DFT results

Crystal & System & Functional & Remark & Core-level B 1s binding energy (from the vacuum level of the adsorbate-free surface, calibrated to one measured line) [eV] \\
\hline
dried non-crystalline SiO2 with strained, surface-exposed Si and free OH at an areal density of 1.4 nm⁻² & B atom (bonded to 3 Cl, and to O of the surface) of intact adsorbed BCl3, surface coverage 0.69 nm⁻² & r2SCAN ΔSCF on r2SCAN+rVV10 geometries & its lab check passed, but had no case like this; one small patch, and a learned potential made the glass; the surface is metastable, as it has a lower form; at best metastable, as a reacted form is lower & 198.90 \\